Q: What does a calculation of effective masses (r²SCAN on HSE06's structure, without spin-orbit coupling) give for rhombohedral Si2(CN2)3 (R-3c, no. 167)?
A: The splitting between the spin-up and spin-down conduction band minima is 0.00 eV, the energy separation to the next conduction band at the CBM is 0.46 eV, the minimum splitting between the top two valence bands near the VBM is 0.47 eV, the smallest principal effective mass of holes is 0.76 m_e, the effective hole mass mh* along the direction of largest mass is 1.12 m_e and the abs(Ev↑ − Ev↓) is 0.00 eV.

Q: What does HSEsol give for Tl2Mg12Zn12Te13Se13 (R3)?
A: The E_f is -0.9 eV/atom.

Task: estimate the r2SCAN meta-GGA result for a dilute solid solution of oxygen in monoclinic Y4HfN5 (C2/m, no. 12).
Answer: ΔH_sol(O on N site) -6.47 eV, ΔH_sol(O on N site) at saturation 0.12 eV and ΔV per O-for-N substitution -1.7 Å³

Q: What does GGA-PBEsol give for monoclinic Ti6N5 (C2/m, no. 12)?
A: The incompressibility is 250 GPa.

Q: What does r2SCAN meta-GGA give for cubic Bi4TiS8 (F-43m, no. 216)?
A: The incompressibility is 37 GPa.

Q: What does r²SCANh give for orthorhombic Sc2Se3 (Fddd, no. 70)?
A: The atomic volume is 24 Å3/atom.

Q: What does G0W0@r²SCAN, before the exciton give for rhombohedral ordered Cs0.5K1.5Se0.5S0.5 (R-3m, no. 166)?
A: The theoretical QP gap Eg (G₀W₀, no e–h interaction) is 3.80 eV.

Task: estimate the r2SCAN meta-GGA result for a (10-11)-oriented surface of rhombohedral Fe3Te4 (R-3, no. 148).
Answer: vacuum work function 4.8 eV